Simulation summary

| formula | space group | system | theory | result | measured |
|---|---|---|---|---|---|
| CaPdIn2 | Cmcm, no. 63 | (010) surface | r²SCAN | surface energy 0.8 J/m² | - |
| RbGdW2O8 | C2/c | (010) surface, atoms: as cut | HSE06, as a correction to r2SCAN+U+rVV10 | ionisation energy by HSE06 3.94 eV; electron affinity by HSE06 -1.15 eV | - |
| MgSeO3 | Pnma, no. 62 | - | r²SCAN | elongation of the equilibrium shape 1.02; flatness of the equilibrium shape 1.48; share of the equilibrium shape on its main form of face 42 %; mean surface energy of the equilibrium shape 0.47 J/m²; formation energy of a 5 nm particle -1.718 eV per atom; sphericity of the equilibrium shape 0.84 | - |
| PtGaO4 | I41md | - | r²SCAN | bulk modulus 233 GPa | - |
| ordered Ga0.5Al0.5N | P3m1, no. 156 | - | evGW0 | calculated band gap 4.9 eV | - |
| Ca3Al2O6 | I4/mmm, no. 139 | V_O⁰ center, O-rich conditions | HSE | formation energy 6.3 eV | - |
| La4Ge5Si2 | P2/m, no. 10 | (10-1) surface | r²SCAN | work function 3.7 eV | - |
| Mg8Hg7ZnO16 | C2/m, no. 12 | - | B3LYP | calculated band gap 3.8 eV | - |
| Cs16LiAg7Nd8Br48 | Fm-3m, no. 225 | - | HSEsol | density 4.55 g/cm³; energy above competing phases 18 meV/atom | - |
| LiMgBO3 | P-6, no. 174 | - | r2SCAN+U | bulk modulus 106 GPa | - |
| In2V2O7 | C2/m | - | r2SCAN+rVV10 | bulk modulus 151 GPa | - |
| Cs3AuPb4 | Pmmn, no. 59 | - | r²SCAN | density 6.47 g/cm³; energy above competing phases -33 meV/atom; cohesive energy 2.49 eV/atom | - |
| Zr2RuGa3 | P63/mmc | (11-20) surface | r2SCAN+rVV10 | surface energy 2.0 J/m² | - |
| La4SnBi2 | I-42d | - | r2SCAN+rVV10 | density 7.63 g/cm³; energy above competing phases 8 meV/atom; cohesive energy 4.71 eV/atom; states at Fermi level 0.78 per eV per atom | - |
| Ni2FeSbO6 | R3, no. 146 | - | r2SCAN+U | bulk modulus 199 GPa | - |
| D022 VAl3 | - | - | r²SCAN | calculated band gap 0.0 eV | - |
| GeO2 | Ibam, no. 72 | - | HSE | calculated least direct gap 5.47 eV | GeO2 (rutile, P42/mnm): band gap 4.68 eV |
| CuNiPdO4 | Imma, no. 74 | - | r2SCANh | calculated least direct gap 0.90 eV; density 6.55 g/cm³; energy above competing phases 33 meV/atom | - |
| Y5MgAl3 | P6_3/mcm, no. 193 | - | r²SCAN | spin polarisation of the current, negative for the minority spin 0.00 %; lowest plasma frequency of any direction 1.81 eV; highest plasma frequency of any direction 2.75 eV; resistivity times mean free path 27.7 10⁻¹⁶ Ω m²; resistivity times mean free path, along the best axis 19.3 10⁻¹⁶ Ω m²; resistivity times mean free path, along the worst axis 35.4 10⁻¹⁶ Ω m² | - |
| CaAl2Sb2O7 | R32, no. 155 | - | HSE | calculated least direct gap 4.62 eV | - |
| AgBC4N4 | P-43m | - | HSE | volume 19 Å³ per atom | - |
| Rh3Ga | I4/mmm, no. 139 | - | r²SCAN | density 11.43 g/cm³; energy above competing phases 14 meV/atom; cohesive energy 5.14 eV/atom; states at Fermi level 0.58 per eV per atom | - |
| LaIr2Zn2 | I4/mmm, no. 139 | - | r²SCAN | shear modulus 27 GPa; Young's modulus 75 GPa | - |
| CsYZnSe3 | Cmcm, no. 63 | - | r2SCAN+rVV10 | shear modulus 19 GPa; Young's modulus 47 GPa | - |